Computed values

formula; space group; theory; HgTe–CdTe mixing energy (F4̄3m endmembers as reference) [meV per atom]
CdHgTe₂; No. 115; r2SCAN; 3.935